Crystal, Symmetry, Theory, Effective mass of electrons [mₑ]
InAl2P2As, Imm2, DFT (PBEsol), 0.33
monoclinic CaGe2Sn3O6, Cm, DFT (PBEsol), 0.42